DFT results

With r²SCAN with spin–orbit coupling, we obtain for CuIn5Se4S4 (space group P-42m) (remark: The undoped crystal's own electrons and holes change the coefficient by 10 μV/K or more up to 10¹⁹ per cm³ at 600 K and up to 10²⁰ at 900 K, and the second set's often at heavier doping and lower temperature too. Those values, of which some even have their sign reversed, hang on the gap, and on giving electrons and holes the same relaxation time. r2SCAN usually makes a gap too narrow. HSE06 gives these bands a gap of 1.34 eV; The holes are so heavy that they may hop rather than move in bands, which the calculation assumes) an intrinsic carrier density at 600 K of 2.2e+17 cm⁻³ and an intrinsic carrier density at 900 K of 3e+18 cm⁻³.
With HSE06 with spin–orbit coupling, we obtain for Al2SiO (space group No. 122) an intrinsic carrier density at 300 K of 5e+19 cm⁻³, an intrinsic carrier density at 600 K of 7.1e+19 cm⁻³ and an intrinsic carrier density at 900 K of 1e+20 cm⁻³.
Calculations on NaBeAs (space group P63/mmc) with r²SCAN with spin–orbit coupling yield an intrinsic carrier density at 900 K of 1e+16 cm⁻³.
Calculations on Ge2TeSe (space group No. 6) with HSE06 with spin–orbit coupling yield an intrinsic carrier density at 300 K of 2.1e+17 cm⁻³, an intrinsic carrier density at 600 K of 2.6e+18 cm⁻³ and an intrinsic carrier density at 900 K of 1.1e+19 cm⁻³.
With HSE06 with spin–orbit coupling, we obtain for BaCaMgSbP (space group No. 36) an intrinsic carrier density at 600 K of 4.3e+14 cm⁻³ and an intrinsic carrier density at 900 K of 4.1e+16 cm⁻³.
With r²SCAN with spin–orbit coupling, we obtain for C7H2Ag2O6 (space group No. 15) an intrinsic carrier density at 900 K of 1.1e+16 cm⁻³.
With r²SCAN with spin–orbit coupling, we obtain for HgZnSe2 (space group P-4m2) (remark: The undoped crystal's own electrons and holes change the coefficient by 10 μV/K or more up to 10¹⁸ per cm³ at 600 K and up to 10¹⁹ at 900 K, and the second set's often at heavier doping and lower temperature too. Those values, of which some even have their sign reversed, hang on the gap, and on giving electrons and holes the same relaxation time. r2SCAN usually makes a gap too narrow. HSE06 gives these bands a gap of 0.79 eV) an intrinsic carrier density at 300 K of 3.6e+15 cm⁻³, an intrinsic carrier density at 600 K of 2.9e+17 cm⁻³ and an intrinsic carrier density at 900 K of 1.8e+18 cm⁻³.
Calculations on BaAg2SnSe3S (space group P1) with r²SCAN with spin–orbit coupling (remark: The undoped crystal's own electrons and holes change the coefficient by 10 μV/K or more up to 10¹⁸ per cm³ at 600 K and up to 10¹⁹ at 900 K, and the second set's often at heavier doping and lower temperature too. Those values hang on the gap, and on giving electrons and holes the same relaxation time. r2SCAN usually makes a gap too narrow. HSE06 gives these bands a gap of 0.98 eV) yield an intrinsic carrier density at 300 K of 2.6e+14 cm⁻³, an intrinsic carrier density at 600 K of 1.1e+17 cm⁻³ and an intrinsic carrier density at 900 K of 1.3e+18 cm⁻³.
Calculations on Ba3AlP3 (space group No. 64) with r²SCAN with spin–orbit coupling (remark: The undoped crystal's own electrons and holes change the coefficient by 10 μV/K or more up to 10¹⁸ per cm³ at 900 K, and the second set's often at heavier doping and lower temperature too. Those values hang on the gap, and on giving electrons and holes the same relaxation time. r2SCAN usually makes a gap too narrow. HSE06 gives these bands a gap of 1.31 eV) yield an intrinsic carrier density at 600 K of 1.3e+16 cm⁻³ and an intrinsic carrier density at 900 K of 5.6e+17 cm⁻³.
Calculations on Sr4Sn4O11 (space group No. 1) with HSE06 with spin–orbit coupling yield an intrinsic carrier density at 900 K of 9.3e+14 cm⁻³.
Calculations on AgCd2GaSe4 (space group No. 121) with r²SCAN with spin–orbit coupling (remark: The undoped crystal's own electrons and holes change the coefficient by 10 μV/K or more up to 10¹⁸ per cm³ at 900 K, and the second set's often at heavier doping and lower temperature too. Those values hang on the gap, and on giving electrons and holes the same relaxation time. r2SCAN usually makes a gap too narrow. HSE06 gives these bands a gap of 1.39 eV) yield an intrinsic carrier density at 600 K of 3.4e+15 cm⁻³ and an intrinsic carrier density at 900 K of 1.3e+17 cm⁻³.
With r²SCAN+U with spin–orbit coupling, we obtain for SrNiTeO6 (space group No. 149) (remark: The holes are so heavy that they may hop rather than move in bands, which the calculation assumes) an intrinsic carrier density at 900 K of 1e+16 cm⁻³.
With HSE06 with spin–orbit coupling, we obtain for Na2PdC2 (space group P-3m1) an intrinsic carrier density at 900 K of 1.8e+16 cm⁻³.
With r²SCAN with spin–orbit coupling, we obtain for HgZn2Se3 (space group No. 9) (remark: The undoped crystal's own electrons and holes change the coefficient by 10 μV/K or more up to 10¹⁸ per cm³ at 900 K, and the second set's often at heavier doping and lower temperature too. Those values hang on the gap, and on giving electrons and holes the same relaxation time. r2SCAN usually makes a gap too narrow. HSE06 gives these bands a gap of 1.32 eV) an intrinsic carrier density at 600 K of 4.9e+15 cm⁻³ and an intrinsic carrier density at 900 K of 1.4e+17 cm⁻³.
Calculations on In4Se3S (space group No. 186) with HSE06 with spin–orbit coupling yield an intrinsic carrier density at 900 K of 8.7e+15 cm⁻³.
Calculations on ErHCl (space group No. 166) with HSE yield an intrinsic carrier density at 300 K of 4.4e+20 cm⁻³, an intrinsic carrier density at 600 K of 4.7e+20 cm⁻³ and an intrinsic carrier density at 900 K of 5.1e+20 cm⁻³.
Calculations on Ca5P8 (space group No. 12) with HSE06 with spin–orbit coupling yield an intrinsic carrier density at 900 K of 1.7e+15 cm⁻³.
Calculations on Pt4SeS3 (space group No. 115) with HSE06 with spin–orbit coupling yield an intrinsic carrier density at 900 K of 2.3e+16 cm⁻³.
With r²SCAN with spin–orbit coupling, we obtain for CuScZrSe4 (space group No. 74) (remark: The undoped crystal's own electrons and holes change the coefficient by 10 μV/K or more up to 10¹⁹ per cm³ at 300 K, up to 10²⁰ at 600 K and up to 10²⁰ at 900 K, and the second set's often at heavier doping and lower temperature too. Those values, of which some even have their sign reversed, hang on the overlap, and on giving electrons and holes the same relaxation time. r2SCAN can close a real gap. HSE06 gives these bands a gap of 0.31 eV) an intrinsic carrier density at 300 K of 1.2e+19 cm⁻³, an intrinsic carrier density at 600 K of 3e+19 cm⁻³ and an intrinsic carrier density at 900 K of 6.2e+19 cm⁻³.
Calculations on PtGe2Te2Se2 (space group No. 12) with r²SCAN with spin–orbit coupling (remark: The undoped crystal's own electrons and holes change the coefficient by 10 μV/K or more up to 10¹⁸ per cm³ at 300 K, up to 10¹⁹ at 600 K and up to 10²⁰ at 900 K, and the second set's often at heavier doping and lower temperature too. Those values, of which some even have their sign reversed, hang on the gap, and on giving electrons and holes the same relaxation time. r2SCAN usually makes a gap too narrow. HSE06 gives these bands a gap of 0.40 eV) yield an intrinsic carrier density at 300 K of 4.1e+17 cm⁻³, an intrinsic carrier density at 600 K of 7.1e+18 cm⁻³ and an intrinsic carrier density at 900 K of 3.3e+19 cm⁻³.
With HSE06 with spin–orbit coupling, we obtain for W3MoTe2Se6 (space group P-6m2) an intrinsic carrier density at 600 K of 6.1e+15 cm⁻³ and an intrinsic carrier density at 900 K of 3.7e+17 cm⁻³.
Calculations on TbP (space group Fm-3m) with r²SCAN with spin–orbit coupling (remark: The undoped crystal's own electrons and holes change the coefficient by 10 μV/K or more up to 10²⁰ per cm³ at 300 K, up to 10²¹ at 600 K and up to 10²¹ at 900 K, and the second set's often at heavier doping and lower temperature too. Those values, of which some even have their sign reversed, hang on the overlap, and on giving electrons and holes the same relaxation time. r2SCAN can close a real gap. In the DFT code and without spin-orbit coupling, HSE06 gives these bands no gap) yield an intrinsic carrier density at 300 K of 3e+20 cm⁻³, an intrinsic carrier density at 600 K of 3.2e+20 cm⁻³ and an intrinsic carrier density at 900 K of 3.5e+20 cm⁻³.
With r²SCAN with spin–orbit coupling, we obtain for Cu2Al2TeSe3 (space group No. 5) an intrinsic carrier density at 900 K of 9.5e+15 cm⁻³.
With r²SCAN with spin–orbit coupling, we obtain for Cu2HgSnSe4 (space group Pmn21) (remark: The undoped crystal's own electrons and holes change the coefficient by 10 μV/K or more up to 10¹⁹ per cm³ at 300 K, up to 10²⁰ at 600 K and up to 10²⁰ at 900 K, and the second set's often at heavier doping and lower temperature too. Those values, of which some even have their sign reversed, hang on the gap, and on giving electrons and holes the same relaxation time. r2SCAN can close a real gap) an intrinsic carrier density at 300 K of 3e+18 cm⁻³, an intrinsic carrier density at 600 K of 1.1e+19 cm⁻³ and an intrinsic carrier density at 900 K of 2.5e+19 cm⁻³.
Calculations on LaTe3 (space group Cmcm) with r²SCAN with spin–orbit coupling (remark: The undoped crystal's own electrons and holes change the coefficient by 10 μV/K or more up to 10²¹ per cm³ at 300 K, up to 10²¹ at 600 K and up to 10²¹ at 900 K, and the second set's often at heavier doping and lower temperature too. Those values, of which some even have their sign reversed, hang on the overlap, and on giving electrons and holes the same relaxation time. r2SCAN can close a real gap. HSE06 gives these bands no gap) yield an intrinsic carrier density at 300 K of 4.1e+21 cm⁻³, an intrinsic carrier density at 600 K of 4.1e+21 cm⁻³ and an intrinsic carrier density at 900 K of 4.1e+21 cm⁻³.
Calculations on SrWON2 (space group No. 1) with HSE06 with spin–orbit coupling yield an intrinsic carrier density at 900 K of 3.2e+16 cm⁻³.
With HSE, we obtain for DyMoB4 (space group Pbam) an intrinsic carrier density at 300 K of 2.9e+15 cm⁻³, an intrinsic carrier density at 600 K of 1.2e+18 cm⁻³ and an intrinsic carrier density at 900 K of 1.3e+19 cm⁻³.
With r²SCAN with spin–orbit coupling, we obtain for CsSnSe3 (space group No. 2) (remark: The undoped crystal's own electrons and holes change the coefficient by 10 μV/K or more up to 10¹⁸ per cm³ at 900 K, and the second set's often at heavier doping and lower temperature too. Those values hang on the gap, and on giving electrons and holes the same relaxation time. r2SCAN usually makes a gap too narrow. HSE06 gives these bands a gap of 1.89 eV) an intrinsic carrier density at 900 K of 5.1e+16 cm⁻³.
With r²SCAN with spin–orbit coupling, we obtain for copper tungsten selenide (Cu2WSe4) (space group No. 111) (remark: The undoped crystal's own electrons and holes change the coefficient by 10 μV/K or more up to 10¹⁸ per cm³ at 900 K, and the second set's often at heavier doping and lower temperature too. Those values hang on the gap, and on giving electrons and holes the same relaxation time. r2SCAN usually makes a gap too narrow. HSE06 gives these bands a gap of 1.59 eV) an intrinsic carrier density at 600 K of 6.8e+15 cm⁻³ and an intrinsic carrier density at 900 K of 4.2e+17 cm⁻³.
With r²SCAN with spin–orbit coupling, we obtain for Al2MoO6 (space group No. 136) (remark: The undoped crystal's own electrons and holes change the coefficient by 10 μV/K or more up to 10¹⁸ per cm³ at 900 K, and the second set's often at heavier doping and lower temperature too. Those values hang on the gap, and on giving electrons and holes the same relaxation time. r2SCAN usually makes a gap too narrow. HSE06 gives these bands a gap of 2.21 eV) an intrinsic carrier density at 600 K of 1e+15 cm⁻³ and an intrinsic carrier density at 900 K of 1e+17 cm⁻³.
Calculations on Sb4Se3 (space group R-3m) with HSE06 with spin–orbit coupling yield an intrinsic carrier density at 300 K of 3.7e+18 cm⁻³, an intrinsic carrier density at 600 K of 1.9e+19 cm⁻³ and an intrinsic carrier density at 900 K of 5.2e+19 cm⁻³.
Calculations on bismuth disulfide (BiS2) (space group No. 4) with HSE06 with spin–orbit coupling yield an intrinsic carrier density at 600 K of 5.6e+15 cm⁻³ and an intrinsic carrier density at 900 K of 2.9e+17 cm⁻³.